Task: estimate the r2SCAN meta-GGA result for VPdB (Cmcm).
Answer: mean atomic volume 11.0 Å³ per atom

Task: estimate the r2SCAN meta-GGA result for SrYO(BO3) (Pnma).
Answer: K0 102 GPa

Task: estimate the r²SCAN+rVV10 result for C16H16S8 (P21/c).
Answer: mean atomic volume 12.9 Å³ per atom

Task: estimate the r2SCAN meta-GGA result for Rh3IrB3 (R-3).
Answer: K0 245 GPa

Q: What does r2SCAN meta-GGA give for Ir2Ga13 (P-1)?
A: The ρλ along the worst axis is 47.6 ×10⁻¹⁶ Ω m².

Task: estimate the r2SCAN meta-GGA result for V4CrGa (C2/m).
Answer: average Bader charge of V 0.30 e, average Bader charge of Cr -0.31 e and average Bader charge of Ga -0.90 e

Q: What does HSE06 hybrid DFT give for Mg2Sb (P4/nmm)?
A: The theoretical energy gap is 0.00 eV.

Q: What does r²SCAN+rVV10 give for HgAs2 (C2/m)?
A: The shortest As–As distance is 2.47 Å and the shortest Hg–As distance is 2.62 Å.